SOGGA run on Cu4P (I4/m), on the lattice of Cu4As finished: density of states within about 0.2 eV of the Fermi energy = 0.316 states/eV per atom
PBEsol run on NaMoCl6 (R-3), +2% uniaxial strain along [0001] (remark: without LO-TO splitting) finished: highest Γ-point phonon frequency = 360 cm-1
r2SCAN run on orthorhombic CsSnBr3 (Pnma) finished: lowest ω_opt(Γ) (< 0 if imaginary) = -42.70 cm-1
optB88-vdW run on MgYSn2 (P4/mmm) finished: volume per atom = 25.8 Å³ per atom
PBEsol run on InGa5Al2O12 (P1) finished: G_VRH = 76.83 GPa, VRH Young's modulus = 202.9 GPa, frequency of the highest optical mode at Γ in the computed cell = 736.2 cm-1, energy of mixing ΔE_mix (reference states: In3AlO6 and Ga3AlO6, both in space group R-3) = 13.50 meV per atom, Poisson's ratio from the Hill-averaged bulk and shear moduli = 0.320, longitudinal wave speed cL in a polycrystal = 7.047 km s⁻¹
vdW-DF3-opt2 run on AgCu2InSe4 (I-42m) (remark: doubtful: it includes the strain energy of another functional's geometry) finished: ΔEf = -0.21 eV atom⁻¹
rMS-RPBEl run on NbRu2Al (Fm-3m) finished: computed VBM–CBM gap = 0.00 eV
PBEsol run on LiFeF6 (R-3), +5.4% shear strain between [0001] and [11-20] finished: magnetic moment per atom = 0.38 μB/atom